First-principles data

Mo at the Ir(111)/TaN(0001) coincidence interface with Ta-terminated WC-type TaN, one solute atom per 1.02 nm², with TaN strained 2.7% and 2.7% to fit a 16:13 surface-cell match at 13.9° rotation | DFT-r2SCAN (remark: not checked against measurements; an idealized interface, with no sites tried inside the TaN; the host has moments that may be an artifact; the conductor would break within itself first) | ΔE$_{seg}$ (free surface) for a solute moving from a bulk Ir substitutional site onto the Ir fracture surface, negative if bound: -0.24 eV